When an interstitial hydrogen atom in IrO$_{3}$ (space group R$\bar{3}$c) is calculated with PBEsol, the binding energy of a single interstitial H atom is 1.76 eV, the lattice volume expansion due to a single hydrogen interstitial is 1.8 Å³ and the change in total magnetic moment of the cell on adding one H atom is 0.00 Bohr magnetons.

We ran r²SCAN on CaTi$_{2}$O$_{4}$ (space group Cmcm) and found that its shear modulus of elasticity is 98 GPa and its E is 252 GPa.

We ran r2SCANh on Ba15SrTe8O40 (space group P1) and found that its calculated E$_{g}$ (with SOC) is 4.29 eV, its ρ is 6.29 g/cc and its decomposition energy ΔE$_{d}$ (compound minus competing phases) is 48 meV atom⁻¹.

We ran r2SCAN+rVV10 on AgCd$_{2}$AlSe$_{2}$S$_{2}$ (space group Cm) and found that its calculated band-gap energy is 1.0 eV.

When Ag$_{2}$HgSiSe$_{4}$ (space group I$\bar{4}$2m) is calculated with r²SCAN, the volume per atom is 26 A^3/atom.

We ran HSE06 on manganotapiolite (MnTa$_{2}$O$_{6}$) and found that its net spin moment is 0.0 Bohr magnetons per atom.

When HfBe$_{2}$ (space group P6/mmm) is calculated with r2SCAN+rVV10, the ρ is 8.37 g/cc, the decomposition energy ΔE$_{d}$ (compound minus competing phases) is 6 meV atom⁻¹, the cohesive energy is 5.01 eV/atom and the DOS at the Fermi level is 0.49 per eV per atom. In experiments on it, the density is 8.322 g/cm³ (X-ray density).

We ran r²SCAN on Y$_{3}$SnSe$_{2}$ (space group C2/c) and found that its B$_{0}$ is 70 GPa.

We ran r2SCAN+U on Mg$_{2}$TiO$_{2}$(BO$_{3}$) (space group Pbam) and found that its formation energy per atom is -3.1 eV/atom.

We ran PBE0 on ordered Sr$_{0.75}$Ca$_{0.25}$O (space group Pm$\bar{3}$m) and found that its static ε$_{r}$ is 35.

We ran r²SCAN on Ni (space group Fm-3m) and found that its shear modulus of elasticity is 108 GPa and its E is 279 GPa. Measurements on it find a shear modulus of 76 GPa (fcc) and a Young's modulus of 206 GPa (purity >98%).

When the (201) Y$_{8}$Sc$_{7}$GaO$_{24}$ surface (space group P$\bar{1}$) is calculated with r²SCAN, the ionization energy is 6.4 eV.

We ran r2SCAN+D4 on HgAs$_{2}$ (space group C2/m) and found that its net spin moment is 0.0 Bohr magnetons per atom.

We ran RPBE on the (110) surface of B2 YZn (space group Pm-3m) (remark: on (110), with the saddle 0.29 eV below the gas) and found that its dissociative adsorption barrier of gas-phase H$_{2}$O (RPBE) is 0.00 eV.

We ran r²SCAN on the (103) Sr$_{3}$Mg$_{2}$O$_{5}$ surface (space group Immm) (remark: perhaps lowered by a distortion) and found that its surface energy per unit area is 0.7 J m⁻².

We ran r²SCAN on a dilute Pb solute in Zr3N2 (space group R-3c) and found that its E$_{sol}$(Pb) is 4.18 eV, its E$_{sol}$(Pb) at the solubility limit is 4.85 eV and its V(cell with one Pb solute) − V(pristine cell) is 6.5 Å³.

We ran the study of a defect (r2SCAN+rVV10, against HSE06's band edges, with one trapped carrier's self-interaction removed) on cadmium-site gold in ordered Mg$_{0.8}$Cd$_{0.2}$Te (space group P3m1) and found that its defect formation enthalpy at mid-gap E$_{F}$ under the growth conditions most favourable to the defect is 0.63 eV.

When Rb$_{2}$SrBr$_{4}$ (space group Pbam) is calculated with r²SCAN, the shear modulus of elasticity is 7 GPa and the E is 18 GPa.

We ran r²SCAN on a neutral magnesium monovacancy in Mg$_{4}$Ir$_{7}$Ge$_{6}$ (space group Im$\bar{3}$m) and found that its change in net magnetic moment per vacancy is 0.00 Bohr magnetons.

When Sr$_{2}$Pt$_{2}$In (space group C2/c) is calculated with r2SCAN+rVV10, the ρ is 9.12 g/cc, the decomposition energy ΔE$_{d}$ (compound minus competing phases) is -37 meV atom⁻¹, the cohesive energy is 4.65 eV/atom and the DOS at the Fermi level is 0.34 per eV per atom.

When the (001) surface of Mo5B3 (space group I4/mcm) is calculated with the study of adsorption in HSE06+D4 (starting from r2SCAN's structures), the E$_{ads}$(H) from HSE06+D4 is -0.78 eV.

We ran r2SCAN+rVV10 on BN (space group P$\bar{6}$m2) and found that its formation energy per atom is -1.4 eV/atom. In the lab, BN (hexagonal, P63/mmc) shows a formation enthalpy of -1.31 eV/atom (298 K, fluorine combustion calorimetry).

We ran r²SCAN on Mo9Se11 (space group Cmcm) and found that its calculated band-gap energy is 0.0 eV.

When the (50-1) surface of Zr24P8H (space group P2) is calculated with r2SCAN+rVV10, the surface energy per unit area is 2.1 J m⁻².

When the (21$\bar{3}$0) ThMn$_{2}$Co$_{3}$ surface (space group P6/mmm) is calculated with r²SCAN, the surface energy per unit area is 1.8 J m⁻².

When Hf4NbC5 (space group I4/mmm) is calculated with r²SCAN, the ρ is 11.78 g/cc, the decomposition energy ΔE$_{d}$ (compound minus competing phases) is 11 meV atom⁻¹, the cohesive energy is 8.00 eV/atom and the DOS at the Fermi level is 0.20 per eV per atom.

We ran r²SCAN on ordered Mg$_{0.4}$Zn$_{0.6}$ (space group Cmce) and found that its net spin moment is 0.0 Bohr magnetons per atom.

When the (11$\bar{2}$2) Zr$_{5}$Ga$_{3}$C surface (space group P6$_{3}$/mcm) is calculated with r²SCAN, the surface energy per unit area is 1.9 J m⁻².

When a neutral oxygen monovacancy in K$_{2}$HfO$_{3}$ (space group P6$_{3}$/mcm) (O-rich) is calculated with r²SCAN, the formation energy is 7.0 eV.

We ran r2SCAN+rVV10 on LuCo$_{3}$NiB (space group P6/mmm) (remark: the magnetic order is undecided) and found that its net spin moment is 0.5 Bohr magnetons per atom.

We ran r²SCAN on the (112) HfNiSi$_{2}$ surface (space group P4/nmm) (NM calculation) and found that its surface energy per unit area is 1.9 J m⁻².

We ran the study of a defect (r2SCAN, against HSE06's band edges) on gallium-site tin in CuBe$_{2}$GaS$_{4}$ (space group I$\bar{4}$2m) and found that its defect formation enthalpy at mid-gap E$_{F}$ under the growth conditions most favourable to the defect is 1.35 eV.